Calculated properties

| Formula | Symmetry | Method | Remark | Energy of mixing from Fe2O3 and Ga2O3 in the R-3c structure [meV/atom] |
|---|---|---|---|---|
| GaFe3O6 | R3 | SCAN | doubtful: it includes the strain energy of another functional's geometry | -78.00 |